DFT results

With r2SCAN+rVV10, we obtain for ordered Mg0.5Zn0.5Se (space group Pna21, no. 33) an isochoric specific heat at 298 K of 0.376 J/(g K).
With DFT (r2SCAN), we obtain for GaAlN2 (space group Pmc21) a band edge's slope at 300 K (conduction edge at a fixed lattice) of -0.18 meV/K, a band edge's zero point shift (conduction edge at a fixed lattice) of -124 meV and a band edge's shift at 300 K (conduction edge at a fixed lattice) of -152 meV.
Calculations on electrons in BaSr3Ti4O12 (space group I4mm) with HSE06+SOC yield a Seebeck coefficient at 600 K (doping 1e+18 per cm³) of -616 μV/K, a Seebeck coefficient at 600 K (doping 1e+19 per cm³) of -419 μV/K, a Seebeck coefficient at 600 K (doping 1e+20 per cm³) of -233 μV/K and a Seebeck coefficient at 600 K (doping 1e+21 per cm³) of -110 μV/K.
With r2SCAN and HSE06, we obtain for Sm3MnGaS7 (space group P63) a largest longitudinal e of 1.42 C/m², a largest longitudinal d of 26.8 pC/N, a largest shear d of 27.9 pC/N, a size of hydrostatic d of 8.9 pC/N, a largest longitudinal g of 136 mV m/N and a largest thickness coupling k2 of 13.1 %.
Calculations on holes in YAuO2 (space group R-3m) with r2SCAN+SOC yield a Seebeck coefficient at 900 K (doping 1e+18 per cm³) of 833 μV/K, a Seebeck coefficient at 900 K (doping 1e+19 per cm³) of 635 μV/K, a Seebeck coefficient at 900 K (doping 1e+20 per cm³) of 437 μV/K and a Seebeck coefficient at 900 K (doping 1e+21 per cm³) of 240 μV/K.
With DFT (r2SCAN), we obtain for Cu2O5Y2 (space group Pnma, no. 62) (at 600 K) a frequency below which heat is carried in 100 nm grains (50%) of 60 cm-1 and a frequency below which heat is carried in 100 nm grains (90%) of 178 cm-1.
With DFT (r2SCAN), we obtain for CuGaGeS4 (space group I-4, no. 82) a largest Pockels coefficient of 3.04 pm/V, a largest n3r of 56.8 pm/V and a largest n3r over the permittivity along the field of 5.96 pm/V.
With r2SCAN+rVV10, we obtain for AgAl2AuTe4 (space group I-4, no. 82) a mean on site force constant (Ag) of 55 N/m, a mean on site force constant (Au) of 46 N/m, a mean on site force constant (Al) of 133 N/m and a mean on site force constant (Te) of 126 N/m.
With DFT (r2SCAN), we obtain for Sr4Hf3SnO12 (space group P-1) (at 300 K) a cubic forces at classical thermal displacements percent of harmonic of 14, a four phonon percent of heat carrying phonons scattering of 10 and a tunnelling percent of conductivity of 14.
Calculations on jacobsite (Fe2MnO4) with r2SCAN+U yield a specific heat at 300 K of 0.600 J/(g K).
With DFT (r2SCAN), we obtain for CuH4Na2O4 (space group Pna21, no. 33) a mean phonon frequency (Na) of 196 cm-1, a mean phonon frequency (Cu) of 201 cm-1, a mean phonon frequency (O) of 365 cm-1 and a mean phonon frequency (H) of 1666 cm-1.
With DFT (r2SCAN), we obtain for the Co 2p core level of C14 Laves phase Co2Nb (reference: CoTe2, in space group 164) a binding energy from the Fermi level of 778.42 eV, a binding energy shift of 0.36 eV, an initial state part of the shift of 0.97 eV and a screening part of the shift of -0.61 eV.
Calculations on negative charge carriers (e⁻) in c-BP with HSE06+SOC yield a Seebeck coefficient at 300 K (doping 1e+18 per cm³) of -527 μV/K, a Seebeck coefficient at 300 K (doping 1e+19 per cm³) of -330 μV/K, a Seebeck coefficient at 300 K (doping 1e+20 per cm³) of -150 μV/K and a Seebeck coefficient at 300 K (doping 1e+21 per cm³) of -38 μV/K.
Calculations on CuGaO2 (space group Pna21) with DFT (r2SCAN) yield a mean on site force constant (Cu) of 75 N/m, a mean on site force constant (Ga) of 341 N/m and a mean on site force constant (O) of 225 N/m.
Calculations on Eu3GaO6 (space group Cmc21, no. 36) (at 300 K) with DFT (r2SCAN) yield a median free path (heat carriers) of 73 nm, a median speed (heat carriers) of 2.7 km/s and a median lifetime (heat carriers) of 20 ps.
Calculations on AsCa4NSe (space group I4mm, no. 107) with r2SCAN+SOC yield a undoped carriers of each sign (600 K) of 1.6e+14 per cm³ and a undoped carriers of each sign (900 K) of 2.1e+16 per cm³.
Calculations on PbFCl-type FNdS (at 300 K) with DFT (r2SCAN) yield a median free path (heat carriers) of 27 nm, a median speed (heat carriers) of 2.8 km/s and a median lifetime (heat carriers) of 8.8 ps.
With r2SCAN+rVV10, we obtain for Cl8EuSr3 (space group I4/mmm, no. 139) (at 300 K) a frequency below which heat is carried in 100 nm grains (50%) of 72 cm-1 and a frequency below which heat is carried in 100 nm grains (90%) of 166 cm-1.
Calculations on AgInO8W2 (space group P2/c, no. 13) (at 300 K) with DFT (r2SCAN) yield a lattice thermal conductivity (a) of 1.4 W/(m K), a lattice thermal conductivity (b) of 1.9 W/(m K) and a lattice thermal conductivity (c) of 3.4 W/(m K).
With r2SCAN+rVV10, we obtain for RbPrTe4 (space group P4/nbm) (at 300 K) a frequency below which heat is carried in 100 nm grains (50%) of 38 cm-1 and a frequency below which heat is carried in 100 nm grains (90%) of 78 cm-1.
With r2SCAN+SOC, we obtain for mobile holes (h⁺) in Ba3O7Sn2 (space group I4/mmm, no. 139) a highest power factor over relaxation time (300 K) of 20 ×10¹⁰ W/(m K² s), a highest power factor over relaxation time (600 K) of 28 ×10¹⁰ W/(m K² s) and a highest power factor over relaxation time (900 K) of 34 ×10¹⁰ W/(m K² s).
With r2SCAN+rVV10, we obtain for BaLa2S4 (space group I-42d, no. 122) (at 300 K) a frequency below which heat is carried in 100 nm grains (50%) of 50 cm-1 and a frequency below which heat is carried in 100 nm grains (90%) of 116 cm-1.
Calculations on AgPdO2 (space group P2/m) with DFT (r2SCAN) yield an energy of formation of -0.44 eV per atom.
With r2SCAN and r2SCAN+rVV10, we obtain for Ag2HgI2S (space group Cmc21, no. 36) a highest polar longitudinal frequency of 355 cm-1.